formula & space group & system & functional & remark & result & experiment \\
\hline
trigonal NbS$_2$Te$_2$W & P3m1 & - & rVV10 & - & total DOS at the Fermi energy 0.818 states/eV per atom & - \\
monoclinic O$_6$Ta$_2$Zn & C2/m & pressurized to 20 GPa & PBE0@PBE & - & theoretical min. direct gap 6.146 eV & O6Ta2Zn (Pbcn) at ambient pressure: band gap 4.36 eV \\
cubic BiCuLi$_2$ & Fm$\bar{3}$m & - & PET-OMat-S (machine-learned potential) & - & E$_f$ -0.18 eV per atom & - \\
In2AlN3 & P3m1 & - & MACE-MPA-0 (machine-learned potential) & - & E$_f$ -0.37 eV per atom & - \\
monoclinic ordered Si$_{0.5}$Ge$_{0.5}$ & Cm & - & revTPSS & - & theoretical min. direct gap 0.774 eV & - \\
rhombohedral AlCNbTi & R3m & cell parameters taken from TiNbCSi & PBEsol & - & average distance from each atom to its closest neighbor 2.265 Å; avg. NN distance at the Al site (12 neighbors) 2.910 Å & - \\
orthorhombic AgMo & Cmmm & +2% biaxial strain in (100), no Poisson relaxation & PBE & doubtful & distance from silver to the furthest atom in its first coordination sphere 3.160 Å & - \\
Mg2HgZnSe4 & P4mm & - & r2SCAN & - & mean atomic volume 22.4 Å^3/atom & - \\
TiHfCN & P4/mmm & -2% biaxial strain in the (001) plane & PBEsol & - & wavenumber of the lowest-lying optical phonon at the Brillouin zone centre (negative if imaginary) 229.8 cm^-1 & - \\
In3PAs2 & P63mc & - & PET-OMat-S+D3(BJ) (machine-learned potential) & - & E$_f$ -0.16 eV per atom & - \\
Na2VNbO6 & Fm-3m & - & r2SCAN & - & theoretical min. direct gap 0.873 eV & - \\
hexagonal PbTe & P6$_3$/mmc & (0001) in-plane biaxial strain of -3% & B3PW91 & doubtful: the run may have ended in a false, metastable or unconverged electronic or spin state & theoretical E$_{gap}$ 0.00 eV & unstrained PbTe (cubic): band gap 0.32 eV (300 K, direct) \\
orthorhombic AlN$_4$Y$_3$ & Cmmm & Immm-ordered, unlike-pair fraction 42% & PET-MAD-S 1.6 (machine-learned potential) & - & mean atomic volume 13.3 Å^3/atom & - \\
Sn4Ge7Si & P3m1 & - & PET-OMAD-S (machine-learned potential) & - & E$_f$ 0.06 eV per atom & - \\
BiTaS2Se2 & Cm & +3% uniaxial strain along [010] & PBE+D3(BJ) & - & distance from sulfur to the furthest atom in its first coordination sphere 2.788 Å; mean transverse normal strain -0.730 % & - \\
rhombohedral ordered InP$_{0.5}$Sb$_{0.5}$ & R3m & pressurized to 8 GPa & PET-MAD-S 1.6 (machine-learned potential) & - & wavenumber of the lowest-lying optical phonon at the Brillouin zone centre (negative if imaginary) 29.65 cm^-1 & - \\